Calculated properties

Sc₂S₂Se (space group Immm, no. 71) by MACE-MPA-0 (machine-learned potential) (remark: without LO-TO splitting) → ω_max(Γ) 274 1/cm
Sc₃AsTe₂ (space group C2/c, no. 15) by PBEsol (remark: without LO-TO splitting) → ω_max(Γ) 251 1/cm